| crystal | system | functional | remark | result |
|---|---|---|---|---|
| fluorinated monoclinic HfO2(-111) with 18.3 × 10¹⁴ F atoms/cm² | one impact of a neutral 50 eV Ne atom, incidence normal to the surface, impact site 0.1 Å from the uppermost Hf atom, passing 0.54 Å from F sitting 1.8 Å above the top and 0.10 Å from Hf sitting at the top, target at 0 K, depths relative to the host's topmost atom, positive down | r2SCAN molecular dynamics | one trajectory, not a mean | projectile nearest-neighbour distance after 26 fs 1.66 angstrom; projectile nearest-neighbour distance after 46.9 fs 2.05 angstrom; projectile nearest-neighbour distance after 66.9 fs 2.24 angstrom; projectile nearest-neighbour distance after 80.2 fs 2.30 angstrom; projectile nearest-neighbour distance after 100 fs 3.15 angstrom |
| α-cristobalite SiO2(101) with 4.9 × 10¹⁴ Cl atoms/cm² | one impact of a neutral 25 eV Ar atom, incidence normal to the surface, impact site 0.1 Å from the uppermost Si atom, passing 0.79 Å from Cl sitting 1.9 Å above the top and 0.10 Å from Si sitting at the top, target at 0 K, depths relative to the host's topmost atom, positive down | r2SCAN molecular dynamics | one trajectory, not a mean | projectile nearest-neighbour distance after 1.2 fs 3.66 angstrom; projectile nearest-neighbour distance after 7.1 fs 3.03 angstrom; projectile nearest-neighbour distance after 13 fs 2.41 angstrom; projectile nearest-neighbour distance after 19 fs 1.90 angstrom; projectile nearest-neighbour distance after 24.3 fs 1.73 angstrom; projectile nearest-neighbour distance after 29 fs 1.91 angstrom |
| (100)-oriented silicon with 13.5 × 10¹⁴ fluorine atoms/cm² added to its bare p(2×2) asymmetric-dimer surface | one impact of a neutral 15 eV Ar atom, normal incidence, aimed at a point 0.1 Å from the middle of the widest gap between the top atoms, trajectory passing 1.44 Å from F 0.5 Å below the top and 0.89 Å from Si 3.5 Å below the top, slab at 0 K, depth measured down from the host's highest atom, negative above it | r2SCAN molecular dynamics | one trajectory, not a mean | projectile nearest-neighbour distance after 51.2 fs 2.58 angstrom; projectile nearest-neighbour distance after 62.1 fs 2.20 angstrom; projectile nearest-neighbour distance after 67.8 fs 2.07 angstrom; projectile nearest-neighbour distance after 94.8 fs 2.53 angstrom; projectile nearest-neighbour distance after 184.8 fs 2.39 angstrom; projectile nearest-neighbour distance after 247.8 fs 3.04 angstrom |